Simulation summary

intermetallic TaMo2 (1 0 0) surface in Fmmm, orthorhombic, 4.8 Å film | PBEsol | surface formation energy 3.61 J/m²
CuPt-ordered AsGa2P (11-20) surface, 8.0 Å film | PBE | IP 5.15 eV
aluminum gallium arsenide AlGaAs2 in Cm, monoclinic, (0 1 0) face, 6.0 Å film | AM05 | EA 4.31 eV
cuprite-type Ag2O, neutral Ag monovacancy, 24-atom cell, Ag-rich | PBEsol | defect formation energy 0.61 eV
MgHgZnTe3 in P3m1 | PBE | incompressibility 37 GPa
BaCaTiNbO6 in Pmmm | PBEsol | mean Ca–neighbor distance (12 nearest neighbors) 2.788 Å
intermetallic CoFe (0 0 1) surface in Imma, orthorhombic, 11.9 Å film | PBEsol | surface formation energy 2.62 J/m²
B20 CoSi (0 0 1) surface in P2_13, cubic, 4.4 Å film | revPBE | E_vac − E_F 4.50 eV [measured: CoSi (P213): work function 4.87 eV (polycrystal)]
AlGeNi12Si2 in I4/mmm, tetragonal | PBEsol (remark: doubtful) | N(E) within ~0.4 eV of E_F 0.644 states/eV per atom
S3SeSn2 in Cm, monoclinic, isolated sheet, 2 layers | r2SCAN+D3(BJ) | calculated minimum direct band gap 1.433 eV
Al2AsK4Na2P3 in Cm, monoclinic | PBEsol | conduction-band effective mass 0.19 m0
scandium nitride ScN in R-3m, rhombohedral, O-on-N substitution, under +2% of biaxial strain in the (111) plane, 6.25% O | PBE | lattice parameter along the a axis 3.259 Å | cell length c 7.730 Å | average distance from the dopant site to its 6 nearest neighbors 2.322 Å | change in cell volume per atom -0.141 %
intermetallic Fe2CoNi (1 1 0) surface in Pmmm, orthorhombic, 8.1 Å film | SevenNet-l3i5 (machine-learned potential) | surface formation energy 1.86 J/m²
Ge2Si2TiZr in C2, monoclinic | PBE | N(E) within ~0.4 eV of E_F 0.347 states/eV per atom
MoS3SeW in P3m1, trigonal | PBE0@PBE | calculated bandgap energy 1.86 eV
Ge2SSe in P2_1/m, monoclinic, isolated sheet, 4 layers | HSE06@PBE | EA 3.42 eV
Ge3Pt4SiTi4 in Amm2, orthorhombic, Zr-on-Ti substitution (site 2 of 3), 1 in 8 | PW91 (remark: doubtful: it includes the strain energy of another functional's geometry) | ΔE_sub -0.25 eV
Ge2MgSb4Zn in I-4, tetragonal, neutral Ge monovacancy (site 2 of 2), 32-atom cell | LAK (remark: doubtful) | total magnetic moment per cell 0.250 μB | largest atomic spin magnetic moment 0.009 μB
trigonal Te in P3121, (0001) surface, 4.0 Å film | PBEsol | E_vac − E_F 4.16 eV [measured: Te (P3121): work function 5 eV (photoelectric)]
yttrium oxide Y2O3 in Pccn, orthorhombic, (0 1 0) face, 12.1 Å film | r2SCAN | mean nearest-neighbor separation 2.128 Å | slab thickness d between the centres of the outermost atoms 10.59 Å | shortest nearest-neighbor distance 2.017 Å
ScIn2AlO6 in R3 | LAK | conduction-band effective mass 0.35 m0
TiSiO4 in Cmmm, (100) surface, 12.5 Å film | HSE06 | EA 5.94 eV
gallium antimonide GaSb in P3m1, trigonal, Ge-on-Ga substitution, 1 in 18 | r2SCAN | calculated energy of the lowest unoccupied state relative to the highest occupied state 0.000 eV
Hf4N3 in I4/mmm | PBE | lattice parameter along the a axis 4.532 Å | cell length c 9.127 Å | crystallographic density D_x 13.39 g/cm³ | mean nearest-neighbor separation 2.232 Å | shortest nearest-neighbor distance 2.185 Å